First-principles data

[G0W0 from r2SCAN] orthorhombic calcium oxide CaO3 [Aea2, orthorhombic]: theoretical G0W0 band gap = 6.03 eV